Simulation summary

r2SCAN+rVV10 gives the reaction Si-CH3 + HCl → Si-Cl + CH4 of one molecule with one Si-CH3 bond in organosilicate glass (SiCOH) with two methyl groups to three Si (modelled as Si27C18O45H54) (at one 1.84 Å bond picked as typical, with the attacked Si bonded to 3 O and 1 C, and the leaving C to 3 H and 1 Si at angles of 111°, 111° and 111° to the bond, before the molecule comes) (remark: the glass is a bond-switching model) a net charge on the attacked Si by Bader partitioning of 3.16 e and a q_Bader(leaving C) of -0.76 e. r2SCAN+rVV10 gives the reaction Si-O + H2O → Si-OH + H-O of one molecule with one Si-O bond in SiOCN (amorphous, 11 at% H, model formula Si40O40N18C10H14) (at one 1.62 Å bond picked as typical, with the attacked Si bonded to 3 O and 1 N, and the leaving O to 2 Si at an angle of 120° to the bond, in the product) (remark: the glass is a bond-switching model; the attacked bond doesn't fully break) a net charge on the attacked Si by Bader partitioning of 3.22 e, a q_Bader(leaving O) of -1.53 e, a q_Bader(O of the molecule) of -1.41 e and a net atomic charge of the transferred H from Bader analysis of 0.67 e. r2SCAN+rVV10 gives the reaction Si-O + H2O → Si-OH + H-O of one molecule with one Si-O bond in non-crystalline Na2Si2O5 (at one 1.63 Å bond picked as typical, with the attacked Si bonded to 4 O, and the leaving O to 2 Si and 1 Na at angles of 117° and 122° to the bond, at the transition state) (remark: a learned potential made the glass; other bonds change too; the highest of 2 saddles; a higher saddle may lie on the way) a net charge on the attacked Si by Bader partitioning of 3.25 e, a q_Bader(leaving O) of -1.52 e, a q_Bader(O of the molecule) of -1.46 e and a net atomic charge of the transferred H from Bader analysis of 0.67 e. r2SCAN+rVV10 predicts that the reaction Si-O + H2O → Si-OH + H-O of one molecule with one Si-O bond in non-crystalline Zn2SiO4 (at one 1.59 Å bond picked for a low product, with the attacked Si bonded to 4 O, and the leaving O to 1 Si and 1 Zn at an angle of 145° to the bond, before the molecule comes) (remark: a learned potential made the glass) has a net charge on the attacked Si by Bader partitioning of 3.22 e and a q_Bader(leaving O) of -1.51 e. r2SCAN+rVV10 gives the reaction Si-O + H2O → Si-OH + H-O of one molecule with one Si-O bond in compacted SiO2 glass (at one 1.62 Å bond picked as typical, with the attacked Si bonded to 4 O, and the leaving O to 2 Si at an angle of 137° to the bond, at the transition state) (remark: the glass is a bond-switching model; the attacked bond doesn't fully break) a net charge on the attacked Si by Bader partitioning of 3.26 e, a q_Bader(leaving O) of -1.51 e, a q_Bader(O of the molecule) of -1.42 e and a net atomic charge of the transferred H from Bader analysis of 0.69 e. r2SCAN+rVV10 gives the reaction Si-O + H2O → Si-OH + H-O of one molecule with one Si-O bond in organosilicate glass (SiCOH) with one methyl group to each Si (modelled as Si22C22O33H66) (at one 1.62 Å bond picked as typical, with the attacked Si bonded to 3 O and 1 C, and the leaving O to 2 Si at an angle of 168° to the bond, in the product) (remark: the glass is a bond-switching model) a net charge on the attacked Si by Bader partitioning of 3.15 e, a q_Bader(leaving O) of -1.49 e, a q_Bader(O of the molecule) of -1.48 e and a net atomic charge of the transferred H from Bader analysis of 0.66 e. r2SCAN+rVV10 gives the reaction Si-CH3 + H2O → Si-OH + CH4 of one molecule with one Si-CH3 bond in amorphous organosilicate dielectric (SiCOH) averaging 0.33 methyl groups per silicon atom (simulated as Si30C10O55H30) (at one 1.83 Å bond picked as typical, with the attacked Si bonded to O at 1.61, O at 1.62, O at 1.64 and C at 1.83 Å, and the leaving C to 3 H and 1 Si at angles of 110°, 111° and 112° to the bond, with the molecule beside it, before it reacts) (remark: the glass is a bond-switching model) a net charge on the attacked Si by Bader partitioning of 3.16 e, a q_Bader(leaving C) of -0.81 e, a q_Bader(O of the molecule) of -1.25 e and a net atomic charge of the transferred H from Bader analysis of 0.60 e. r2SCAN+rVV10 gives the reaction Si-O + NH3 → Si-NH2 + H-O of one molecule with one Si-O bond in borophosphosilicate glass (BPSG) with 3 B and 2 P atoms per 14 Si atoms (Si28B6P4O75 cell) (at one 1.61 Å bond picked as typical, with the attacked Si bonded to 4 O, and the leaving O to 2 Si at an angle of 150° to the bond, before the molecule comes) (remark: the glass is a bond-switching model) a net charge on the attacked Si by Bader partitioning of 3.27 e and a q_Bader(leaving O) of -1.63 e. r2SCAN+rVV10 predicts that the reaction Si-N + H2 → Si-H + H-N of one molecule with one Si-N bond in amorphous SiBCN with 8% H (modelled as Si28B24N54C8H10) (at one 1.77 Å bond picked as typical, with the attacked Si bonded to 4 N, and the leaving N to 1 B and 2 Si at angles of 110° and 130° to the bond, with the molecule beside it, before it reacts) (remark: the glass is a bond-switching model) has a net charge on the attacked Si by Bader partitioning of 3.07 e, a q_Bader(leaving N) of -2.30 e, a Bader charge of the molecule-derived attacking H of 0.02 e and a net atomic charge of the transferred H from Bader analysis of -0.03 e. r2SCAN+rVV10 gives the reaction Si-H + NH3 → Si-NH2 + H2 of one molecule with one Si-H bond in Si40C44H60 model of a-SiC:H at 42 at% H (at one 1.49 Å bond picked as typical, with the attacked Si bonded to 2 H and 2 C, and the leaving H to 1 Si, in the product) (remark: the glass is a bond-switching model) a net charge on the attacked Si by Bader partitioning of 2.84 e and a q_Bader(N of the molecule) of -1.62 e. r2SCAN+rVV10 predicts that the reaction Si-C + H2S → Si-SH + H-C of one molecule with one Si-C bond in hydrogenated amorphous silicon carbonitride (SiCN:H) with 39% H (modelled as Si36N22C28H54) (at one 1.89 Å bond picked for a low transition state and for a low product, with the attacked Si bonded to 1 H, 1 N and 2 C, and the leaving C to 1 H and 3 Si at angles of 90°, 110° and 146° to the bond, before the molecule comes) (remark: the glass is a bond-switching model) has a net charge on the attacked Si by Bader partitioning of 2.83 e and a q_Bader(leaving C) of -2.11 e. r2SCAN+rVV10 predicts that the reaction Si-O + H2O → Si-OH + H-O of one molecule with one Si-O bond in amorphous SiO_x network with stoichiometry x = 1.5 (represented by Si44O66) (at one 1.64 Å bond picked for a low transition state, with the attacked Si bonded to 3 O and 1 Si, and the leaving O to 2 Si at an angle of 141° to the bond, at the transition state) (remark: the glass is a bond-switching model) has a net charge on the attacked Si by Bader partitioning of 2.54 e, a q_Bader(leaving O) of -1.55 e, a q_Bader(O of the molecule) of -1.40 e and a net atomic charge of the transferred H from Bader analysis of 0.65 e.